DFT results

| Formula | Symmetry | Method | Result |
|---|---|---|---|
| BaLaAl$_2$Ge$_2$ | P-3m1 | r2SCAN meta-GGA | nearest neighbours (Al–Ge) 2.48 Å; nearest neighbours (La–Al) 3.34 Å; nearest neighbours (Ba–Ge) 3.56 Å |
| NaBa4Sb3O | I4/mcm | r2SCAN+rVV10 | nearest neighbours (Ba–O) 2.54 Å; nearest neighbours (Sb–Sb) 2.91 Å; nearest neighbours (Na–Sb) 3.43 Å; nearest neighbours (Ba–Sb) 3.56 Å |